First-principles data

* alpha-quartz SiO₂, germanium substituting for silicon complexed with interstitial hydrogen (Ge_Si–Hᵢ), net spin 1 μB at charge 0 and 0 μB at charge -1: HISS (remark: it has rearranged away from the named sites; one charge is never the lowest (negative U); this method missed its lab check) (0/-) level relative to the valence band maximum 5.28 eV, (0/-) level's depth below the conduction band minimum 3.69 eV
* bimolecular gas-phase abstraction step GeH₃ + Al(CH₃)₂Cl → GeH₃Cl + Al(CH₃)₂: CCSD(T)//ωB97X-D3(BJ) enthalpy change from reactants to products at 298 K 107.3 kJ/mol
* amorphous Al₂O₃ surface at a coverage of 7.2 OH per nm², C atom (in C16H41HfN4; bonded to 3 H and C; one of 8 alike) of reacted Hf(NEt2)4 (turned into C16H41HfN4 (with H from the slab, on O)), coverage 0.45 per nm²: PBEsol ΔSCF on r2SCAN+rVV10 geometries (remark: its lab check passed, but had no case like this; one small patch, and a learned potential made the glass; the surface is metastable, as it has a lower form; other products may be lower) E_B(C 1s) (adsorbate-free surface E_vac = 0, calibrated to one experimental line) 289.84 eV
* unsupported (-111) nanosheet comprising 6 cationic layers of m-HfO₂ (P21/c), bare, doped with 2 Gd for Hf and 1 O vacancy per 44 Å² cell, dopants in the second cation layer: one-shot HSE06 on r2SCAN+rVV10 orbitals and geometries (remark: the same calculation in r2SCAN+rVV10 missed its lab check; includes a move of the O vacancy to the surface) energy of segregation from the middle of the film (negative if exothermic) -0.479 eV per Gd
* elementary step SiH₄* → SiH₃* + H* on the Si termination of tetragonal MoSi₂(112) at 6.5 nm⁻² Br precoverage, 1.24 nm² cell: RPBE//rev-vdW-DF2 (remark: the layer has a lower arrangement that the search missed; the surface itself rearranges; the layer rearranges into a higher form than its reference, and a lower one may exist) energy of the activated complex relative to the reactant in the gas phase 1.37 eV, transition-state destabilisation relative to the clean surface, both energies referenced to the gas (positive = less stable) 0.67 eV
* TiO₂ (space group I4₁/amd, no. 141), anatase structure, in shear on (001) along [010], other stresses relaxed: RPBE shear stress (true) at 19.2% applied shear strain 5.02 GPa
* monolayer PbSnSeTe in the SnS structure (Sn, Se above, Pb, Te below), in a form with no polar shift, on the polar form's lattice: HSE06 on r2SCAN+rVV10 geometries (remark: not checked against measurements) ΔE vs. the polar structure 121.60 meV per 4-atom cell
* Ge(100)-2×1 surface saturated with H–Ge–Ge–OH dimers, all oriented the same way within a row, Cl atom (in Cl3Zr; bonded to Zr; one of 3 alike) of the adsorbed product of the step O-H* + ZrCl4 → O-ZrCl3* + HCl, coverage 0.78 per nm²: HSE06 ΔSCF on r2SCAN+rVV10 geometries (remark: its lab check passed, but had no case like this; the product may have lower forms) E_B(Cl 2p3/2) (adsorbate-free surface E_vac = 0, calibrated to one experimental line) 202.91 eV